DFT results

Measurements on Y2O3 (bixbyite, Ia-3) find a Young's modulus of 175 GPa. Measurements on Y2O3 (cubic, Ia-3) find a shear modulus of 66.3 GPa.
Q: What does MACE-MPA-0 (machine-learned potential) give for Y2O3 in Pbcn?
A: The G_Hill is 62.81 GPa and the Hill-averaged Young's modulus is 164.3 GPa.